crystal & symmetry & system & theory & remark & result \\
\hline
Si at the Ir/SiO$_{2}$ coincidence phase boundary, (111) plane of Ir against the O-terminated (0001) plane of α-quartz SiO$_{2}$ & - & areal solute density 1/0.83 nm⁻², commensurate 13:4 surface cells, θ = 13.9°, ε(SiO$_{2}$) = -0.4%, -0.4% & r2SCAN & not checked against measurements; an idealized interface, with no sites tried inside the SiO2; the partner has distorted; a lower, rearranged form isn't counted; the fracture surfaces are metastable; the bare oxygen-rich face may have a lower form & ΔE$_{seg}$ (free surface) for a solute moving from a bulk Ir substitutional site onto the Ir fracture surface, negative if bound -1.00 eV \\
surface step CuI* + Si* → Cu* + SiI* on a Cu(111) surface & - & - & harmonic transition-state theory on r2SCAN+rVV10//rev-vdW-DF2 & the same calculation in rev-vdW-DF2 missed its lab check on barriers; only an estimate, as no saddle converged & lg(k$_{f}$/s⁻¹) at 200 °C, site-normalised, unit coverages 7.7; lg(k$_{f}$/s⁻¹) at 300 °C, site-normalised, unit coverages 8.6; lg(k$_{f}$/s⁻¹) at 400 °C, site-normalised, unit coverages 9.3; log10 of the reverse reaction rate per site in s⁻¹ at unit coverages and 300 °C 13.1 \\
carborundum (SiC) & No. 186 & silicon substituting for carbon at a (0001) quadruple Shockley-type stacking fault, (4,4) in Zhdanov notation,, 4H, Zhdanov sequence towards the Si face, q = 0 & PBEsol on rescaled r2SCAN geometries (VASP) & not checked against measurements & segregation energy at the site closest to the fault plane (relative to the bulk cubic site, negative if bound) 0.030 eV; ΔE$_{seg}$ (most stable site near the fault vs. bulk cubic site, < 0 if bound) 0.008 eV \\
CuAl2 & I4/mcm & interstitial Cl, under 1 bar of Cl2, if no compound forms & RPBE on rescaled r2SCAN geometries & not checked against measurements & log₁₀ solubility of Cl (Cl/host atomic ratio) at 100 °C -23.4; log₁₀ solubility of Cl (Cl/host atomic ratio) at 400 °C -15.2; log₁₀ solubility of Cl (Cl/host atomic ratio) at 800 °C -11.3 \\
w-AlN with 12.5% O on the anion sublattice and 4.17% compensating vacancies on the cation sublattice & - & unstressed, Al$_{46}$N$_{42}$O$_{6}$ simulation cell, collective (uniform) polarization switching through a layered hexagonal intermediate structure & r2SCAN+rVV10 & - & volume per cation at the transition state 19.51 Å³; axial ratio c/a of the saddle-point configuration 1.303; calculated energy gap (at the transition state) 3.98 eV \\
O_i defect in amorphous In-Ga-Zn oxide, cation ratio In:Ga:Zn = 2:1:2 & - & at a site where it rests at charge 0 as a peroxide ion, with O bonded to Ga at 1.88 Å, Zn at 2.01 Å, and O bonded to In at 2.12 Å, Zn at 2.16 Å, In at 2.50 Å & DD-PBE0 & a learned potential made the glass; not checked against measurements, and a related check on crystals missed; a single hole may be bound too weakly; one site in one model & correlation energy U -0.85 eV \\
a-SiO$_{2}$ (4.1 OH/nm²) & - & pentakis(dimethylamido)tantalum adsorbed on a full inhibitor layer of acetic acid (bound by AcOH + OH* → C2H3O2* + H2O; 3.4 per nm²), less one molecule per cell,, 1.45 nm² periodic slab model & r2SCAN+rVV10 & one patch of a glass that a learned potential made; the slab has a lower form & shortest H–Si distance between the molecule and the surface (H in the molecule, Si in the surface) 2.98 Å; elevation of the precursor's Ta above the highest non-hydrogen atom of the undisturbed layer 0.9 Å; net charge of the adsorbed molecule by Bader charge analysis 0.03 e \\
HfO2 & Pca21 & interstitial H next to interstitial O, charge 0, spin 1/2, about C1 symmetry, nucleus: Hf with 8 O at 2.07 to 2.25 Å, 2.22 Å from the atom with the most spin & r2SCAN on HSE06 geometries & this charge is never the stable one; the electron may be partly the host's own & spin density integrated over the atom's Voronoi cell -0.009 electrons \\
Σ77 (645)[11-2] symmetric tilt grain boundary in bcc W & - & - & r2SCAN & not checked against measurements & separation work with plain, relaxed crystal surfaces as the final state 5.16 J/m²; Griffith work of fracture of the perfect crystal on the boundary planes 7.88 J/m² \\
the aqueous cleavage of the Si-O bond of Si(NH2)(OH)2-OSiH3 (a cluster model of silicon oxynitride) by HF2⁻ & - & 3 further explicit waters, etchant at 1 mol/L, associative path & ωB97M-V/C-PCM//B3LYP-D4 & this method missed its lab check; probably overstates the barrier, as another protonated group would leave first & Gibbs free energy of activation ΔG‡ at 25 °C for the greatest climb from the reactants or any previously reached minimum 55.5 kJ/mol; log10 k (Eyring, per bond, k in s⁻¹, 25 °C, 1 M etchant) 3.1 \\
bond-breaking step that turns adsorbed CH$_{3}$CHCH into adsorbed CH$_{2}$CHCH plus hydrogen adatom on Co/Si-terminated CoSi$_{2}$(110) & - & - & rev-vdW-DF2 & - & r(C···H) of the scissile bond in the transition structure 1.60 Å; ν$_{imag}$ of the transition state (magnitude, slab frozen) 808 cm⁻¹; net QTAIM charge on the adsorbate in the transition state -1.35 e; ZPE difference between transition state and initial state -0.15 eV \\
SiCl$_{3}$CH$_{2}$CHCH$_{2}$(ads) → CH$_{2}$CHCH$_{2}$(ads) + SiCl$_{3}$(ads) on RhSi(011) with Si termination, MnP structure type, axes b < a < c & - & - & rev-vdW-DF2 & this method missed its lab check & activation energy from the adsorbed reactant 1.27 eV; E$_{TS}$ relative to the gas-phase reactant 0.18 eV \\
initially bare Al(110), after adsorbing 6.7 O per nm² & - & 0.90 nm² cell & r2SCAN+rVV10 & a rebuilt layer, which a real surface needn't reach & mean Bader charge before modification of surface Al bonded to 1 O of the added atoms -0.04 e; mean atoms-in-molecules (AIM) Bader charge after the modification for surface Al having 1 added O in its coordination shell 0.65 e; pre-modification average Al–Al back-bond distance (bonds that remain unbroken) at surface Al sites that bind 1 added O 2.797 Å; avg. Al-Al back bond length, modified surface, intact bonds, surface Al with 1 added O 2.916 Å \\
C_Si–H complex near the interface between SiO$_{2}$ and the polar faces of 4H-SiC & - & 3.2 Å deep in 4H-SiC, interface 1, Si-face (0001) 4H-SiC/SiO$_{2}$ & r2SCAN & one site in one model; the passivant doesn't stay bonded at the defect; not checked against measurements & binding energy E$_{b}$ referenced to an isolated H atom, positive for a bound state, with the defect charge unchanged at +1 3.90 eV; binding energy E$_{b}$ referenced to an isolated H atom, positive for a bound state, with the defect charge unchanged at 0 2.30 eV; H binding energy E$_{b}$ (vs. free atom, positive = bound, E$_{F}$ at the 4H-SiC VBM) 3.40 eV; energy gain on capture of a neutral H atom from vacuum (Fermi level at the centre of the 4H-SiC gap, positive if exothermic) 2.30 eV \\
interstitial Al in amorphous Ta$_{3}$N$_{5}$ & - & in charge state +3, mean value across supercells & r2SCAN & a learned potential made the glass & atoms-in-molecules charge of Al at the migration TS 2.48 e; total magnetization at the diffusion saddle point 0 μ_B; shortest interatomic distance to Al at the migration transition state 1.79 Å; distortion energy of the amorphous matrix at the saddle point for migration 4.38 eV \\
gas-phase addition Ta((CH3)3CN)(N(CH3)2)3 + HI → Ta((CH3)3CNH)(N(CH3)2)3I & - & - & PBE0-D3(BJ)//ωB97X-D3(BJ) & not checked against measurements & Δ$_{r}$H(298 K) -148.4 kJ/mol \\
the gas-phase ion-pair formation e⁻ + MnO(OH) → MnO⁺ + OH⁻ + e⁻ & - & - & PBE0-D3(BJ)//ωB97X-D3(BJ) & not checked against measurements & 0 K thermochemical threshold energy 10.61 eV \\
ferroelectric orthorhombic zirconium(IV) oxide & - & lithium substitutional on zirconium (Li$_{\mathrm{Zr}}$) & DD-RSH-CAM & this charge state isn't settled & nearest-neighbour Li–O distance, charge state +3 1.84 Å; distance of the Li atom from the lattice site, charge +3 0.76 Å; nearest-neighbour Li–O distance, charge state +2 1.89 Å; distance of the Li atom from the lattice site, charge +2 0.76 Å \\
clean (110) facet of Mo & - & reaction Ru(tmm)(CO)3 → C7H5O3Ru* + H* (by C-H scission; Ru(tmm)(CO)3 = tricarbonyl(trimethylenemethane)ruthenium) at a full inhibitor layer of butanal (bound by butanal → C4H7O* + ½ H2; 5.9 per nm²), 1.54 nm² periodic slab model & optB88-vdW//r2SCAN+rVV10 & not checked against measurements; a higher saddle may lie on the way; an unconfirmed saddle; the inhibitors move aside, over an unknown barrier & E$_{TS}$ relative to the separated reactants 2.97 eV; reaction barrier from the adsorbed state 3.56 eV; E$_{TS}$(inhibited) − E$_{TS}$(uninhibited), each at its best site 7.26 eV \\
reaction Ru(acac)(CO)* → Ru(acac)* + CO* on Ru(10-15) & - & acac: acetylacetonate & rev-vdW-DF2 & - & r(Ru···C) of the scissile bond in the transition structure 2.29 Å; ν$_{imag}$ of the transition state (magnitude, slab frozen) 154 cm⁻¹; net QTAIM charge on the adsorbate in the transition state -0.91 e; ZPE difference between transition state and initial state -0.01 eV \\
InCd$_{3}$ & No. 221 & - & r2SCAN & not checked against measurements; the lattice has imaginary phonons at 295 K in one or more functionals & spin-summed Fermi surface area 35.6 Å⁻²; mean Fermi velocity v$_{F}$ 15.8 ×10⁵ m/s; density of states at the Fermi level 0.325 states/(eV atom) \\
a-InGaZnO$_{4}$ (low density, 5.53 g/cc) & - & O atom (bonded to 2 In and 1 Zn at 1.86 to 2.10 Å), sample 5, generated by quenching, no defect introduced & LAK on r2SCAN geometries & such values missed their lab check; a learned potential made the glass & ¹⁷O quadrupolar coupling constant C_Q 4.19 MHz \\
Cl on S's site beside Cl on S's site in the same plane in free-standing monolayer 2H-WS2 & - & - & HSE06 & a lower bound, as the guest's own compounds aren't counted; not checked against measurements & energy of formation when neutral, tungsten-rich, taking chlorine from Cl$_{2}$ gas 0.61 eV; energy of formation when neutral, sulfur-rich, taking chlorine from Cl$_{2}$ gas 3.35 eV \\
amorphous Si$_{3}$N$_{4}$ with surface densities of 4.3 NH$_{2}$ and 4.3 NH per nm² & - & reaction N-H* + RuCpEt(CO)2 → N-Ru(C5H5)(CO)2* + C2H6 (RuCpEt(CO)2 = dicarbonyl(cyclopentadienyl)(ethyl)ruthenium), 1.16 nm² periodic slab model & r2SCAN+rVV10 & not checked against measurements; its edge-sharing tetrahedra may be unusually reactive; one patch of a glass that a learned potential made; the slab has a lower form & E(adsorbed products) − E(separated reactants) 0.61 eV; reaction energy from the separated reactants to the separated products 0.97 eV; energy of the separated products relative to the separated reactants, with surface annealing 0.62 eV; by-product desorption energy 0.36 eV \\